amorphous indium-gallium oxide (1:5 In:Ga), Ga atom (bonded to 4 O; 2.55 Å from the defect) at interstitial H (charge +1; as a hydroxyl; nearest metals Ga at 2.3 Å, Ga at 2.5 Å, Ga at 2.6 Å, Ga at 2.7 Å and Ga at 2.9 Å) by r2SCAN meta-GGA (remark: not checked against measurements; a learned potential made the glass; without the cell's charged background, about 0.2 eV higher per unit of positive charge; with the core hole its sign may differ) => ΔEB(Ga 1s, initial state) with respect to the pristine-film Ga average -0.20 eV, Ga 1s binding energy shift without final-state effects, relative to the same atom in the absence of the defect 0.10 eV